Calculated properties

DFT-PBE run on Sc₂H₃P₃O₉ (space group P6₃/m, no. 176), V(Sc)×, 34-site supercell finished: average outward displacement of the defect's nearest neighbors = 0.417 Å, maximum host-atom displacement = 0.660 Å
rVV10 run on Mo₃WS₄Te₄ (space group P3m1, no. 156), V(Te)× (site 3 of 4), 36-site supercell finished: average outward displacement of the defect's nearest neighbors = -0.217 Å, maximum host-atom displacement = 0.245 Å